Simulation summary

W substituting for Al at the coincidence interface of Al3Sc(111) with Ti(0001), one solute atom per 0.87 nm², matched at 1:4 surface cells, rotated by 0°, Ti strained by -1.6% and -1.6% by DFT (r2SCAN) (remark: not checked against measurements; an idealized interface, with no sites tried inside the Ti) -> segregation energy from a substitutional site in bulk Al3Sc (negative if bound) (most stable site) -0.09 eV
Mo replacing Al at the Σ11(113)[1-10] symmetric tilt GB of L1_2-Al3Sc, areal solute density 1/1.11 nm⁻² by DFT (r2SCAN) (remark: not checked against measurements) -> segregation energy from a substitutional site in bulk Al3Sc (negative if bound) (most stable site) -0.15 eV
P substituting for Al at the coincidence interface of Al3Sc(111) with Si-terminated 3C-SiC(111), substituting on the most open Al site, one solute atom per 1.16 nm², matched at 4:13 surface cells, rotated by 13.9°, SiC strained by 4.1% and 4.1% by DFT (r2SCAN) (remark: not checked against measurements; an idealized interface, with no sites tried inside the SiC) -> segregation energy from a substitutional site in bulk Al3Sc (negative if bound) -0.56 eV